Compound; Space group; Case; observed; Theory; Remark; Result
Z phase (NbCrN); -; +1.2% biaxial strain in the (001) plane; -; LAK; -; density of electronic states g(E) within roughly 0.2 eV on either side of the Fermi level 0.395 states/eV per atom
CoPt3Ni2; C2/m; -1.5% biaxial strain in the (001) plane; -; GGA-PBEsol; -; total magnetic moment per atom 0.68 Bohr magnetons per atom
Nb1 O6 Sr2 Ti1; #123; -; -; MACE-MPA-0 (machine-learned potential); -; min. optical phonon freq. at Γ (imag. as negative) 72.75 cm-1
rock-salt HfC; Fm-3m; -; -; GGA-PBE; -; volume per atom 12.6 Å3/atom
beta-Ge₃N₄; #176; +1.5% biaxial strain in the (0001) plane; -; r²SCAN; doubtful: it includes the strain energy of another functional's geometry; E(ε) − E(0) 1.952 meV per atom
B2 ScMg; -; -; -; GGA-PBEsol; -; volume per atom 22.6 Å3/atom
trigonal BaSi₂; #164; +1.5% shear strain between [11-20] and [0001]; -; PBE+D3; -; "density of electronic states g(E) within roughly 0.2 eV on either side of the Fermi level 0.264 states/eV per atom; E(ε) − E(0) 0.892 meV per atom; shear stress 0.748 GPa"
Pt1 Ru1; #187; -1.5% biaxial strain in the (11-20) plane; -; PET-OMat-S (machine-learned potential); -; "E(ε) − E(0) 7.604 meV per atom; avg. in-plane stress (+ = tension) -5.403 GPa"
Ge4 Ni3 Pt1; #123; at 15 GPa; -; GGA-PBE; -; density of electronic states g(E) within roughly 0.2 eV on either side of the Fermi level 0.438 states/eV per atom
ordered AlSe₀.₅S₀.₅; -; freestanding sheet, on the lattice of Ga2SeS; -; PET-OMAD-S (machine-learned potential); -; min. optical phonon freq. at Γ (imag. as negative) 57.00 cm-1
alpha-MnTe; -; +2.4% biaxial strain in the (0001) plane; unstrained MnTe (NiAs type, P63/mmc): ordered moment 5 μB (for Mn); HSE; -; highest spin magnetic moment among all atomic sites 4.413 μB
GeSiO4; C2; at 12 GPa; -; GGA-PBEsol; -; "volumetric mass density 3.880 g/cc; mean distance to the closest neighbouring atom 1.635 Å; distance from silicon to the closest atom in its first coordination shell 1.594 Å; longest Si bond length in the first coordination shell 1.627 Å; ΔV/V_0 -24.68 %"
ordered Ga₀.₈Al₀.₂P; #8; -; -; GFN1-xTB (tight binding); -; "Hill shear modulus 39.06 GPa; polycrystalline Young's modulus (Hill) 98.59 GPa; Poisson's ratio (Hill) 0.262; Vickers hardness (empirical model) 5.898 GPa; polycrystalline longitudinal sound velocity 5.936 km s⁻¹; transverse acoustic velocity v_T in polycrystalline form 3.371 km s⁻¹"
Br2 Mg1; #166; -; -; PBE+D3(BJ); -; "Hill shear modulus 11.27 GPa; polycrystalline Young's modulus (Hill) 28.40 GPa; elastic tensor component C11 60.72 GPa; elastic tensor component C12 16.21 GPa; elastic tensor component C13 6.52 GPa"
Hf2 S10 Sn1 Zr2; #164; +1.5% biaxial strain in the (0001) plane, other dimensions held; -; PBE+D3(BJ); -; "reciprocal of the direction-averaged inverse hole effective mass 0.701 m0; E(ε) − E(0) 4.576 meV per atom; avg. in-plane stress (+ = tension) 2.384 GPa"
InGa5N6; Cm; -1.5% biaxial strain in the (001) plane, other dimensions held; -; SevenNet-l3i5 (machine-learned potential); -; "E(ε) − E(0) 6.768 meV per atom; avg. in-plane stress (+ = tension) -6.016 GPa"